Computed values

Formula, System, Theory, Remark, Result
amorphous InGaZnO4 of low density (4.75 g/cm³), "mean spectrum of 32 random O atoms, defect-free, 1 eV broadening, energy scale calibrated to ZnO's measured peak", LAK with a full core hole on r2SCAN geometries, not checked against measurements; a learned potential made the glass, O K-edge peak absorption cross section (single peak) 0.91 Mb
zinc blende InP, "sodium on the indium site (Na_{In}), in its lowest form at each charge", DFT-HSE06, -, "formation energy change ΔE_form at the VBM for defect charge -2 and a -1.5% hydrostatic change in cell volume 44 meV; formation energy change ΔE_form at the VBM for defect charge -2 and a +1.5% hydrostatic change in cell volume -49 meV; E_f(ε) − E_f(0) for charge state q = -2 with EF at the VBM, biaxial strain ε = -2% in the (001) plane, most favorable orientation -114 meV; E_f(ε) − E_f(0) for charge state q = -2 with EF at the VBM, biaxial strain ε = +2% in the (001) plane, most favorable orientation -333 meV; ΔE_form (-1% strain, uniaxial stress ∥ [110], q = -2, EF at VBM, most stable orientation) -92 meV; ΔE_form (+1% strain, uniaxial stress ∥ [110], q = -2, EF at VBM, most stable orientation) -82 meV"
CH₄ on F-functionalized α-cristobalite SiO₂(101) (4.9 F per nm²), "coverage 0.61 per nm², intact", HSE06-D3//r2SCAN+rVV10, not checked against measurements, "electronic adsorption energy ΔE_ads, exothermic negative -0.16 eV"
an O vacancy in amorphous In-Zn oxide (In:Zn = 1:2), 156-atom sample no. 1, DD-PBE0, a learned potential made the glass; not checked against measurements, "minimax barrier for long-range diffusion starting at the lowest-energy site, charge state +2 1.30 eV"